DFT results

| Compound | Symmetry | Functional | Energy above hull (E_hull) [meV/atom] | Cohesive energy of the solid [eV/atom] | Theoretical density [g/cm3] |
|---|---|---|---|---|---|
| BaBSe3 | P21/c | r2SCAN+rVV10 | 59 | 4.38 | 4.73 |